Simulation summary

Calculations on CdPb3Se2Te2 (R3m) (on the lattice of MgPb3Se2Te2) with HSE06 yield a calculated Eg (direct) of 1.105 eV.